{"formula": "ordered Sn₀.₇₅Si₀.₂₅S₂", "case": "2D sheet", "xc": "rev-vdW-DF2", "E_vac − E_CBM [eV]": 5.75}